Computed values

## FeMgO6Te (space group P312, trigonal)
r2SCAN+U results
mean Bader basin volume (Mg): 5.1 Å³
mean Bader basin volume (Fe): 6.8 Å³
mean Bader basin volume (Te): 8.4 Å³
mean Bader basin volume (O): 13.1 Å³